[r2SCAN+rVV10] InCrSe3 (space group R3m, no. 160) (remark: the magnetic order is undecided): maximum local magnetic moment = 3.03 Bohr magnetons, net magnetization = 0.31 T, magnitude of the spin polarisation P at the Fermi energy = 100 %, energetic preference for ferromagnetism over the lowest-lying alternative ordering = 0.3 meV per magnetic atom
[r2SCAN+rVV10] K2AgSbI6 (space group P-3, no. 147): V/N = 40.8 Å3/atom
[DFT-r2SCAN] Rb2HfIrO6 (space group Fm-3m, no. 225): crystal density = 8.02 g/cm^3, cohesion energy = 5.20 eV atom⁻¹, total density of states (TDOS) at EF = 0.105 per eV per atom
[r2SCAN+rVV10] Ba2Mn3Sb2O2 (space group I4/mmm, no. 139): crystal density = 6.14 g/cm^3, cohesion energy = 4.42 eV atom⁻¹, total density of states (TDOS) at EF = 0.19 per eV per atom
[DFT-r2SCAN] Ba2TaO3N (space group Cmc21): enthalpy of formation = -2.75 eV atom⁻¹
[DFT-HSE06] lithium metaantimonate (LiSbO3) (space group Fddd, no. 70): theoretical minimum direct band gap = 4.79 eV, crystal density = 4.96 g/cm^3
[DFT-HSE06] Lu3O4Cl (space group R-3m, no. 166): theoretical minimum direct band gap = 5.18 eV, crystal density = 8.54 g/cm^3
[DFT-r2SCAN] AgAl(SeO4)2 (space group C2/m, no. 12): magnetic moment per atom = 0.00 μB per atom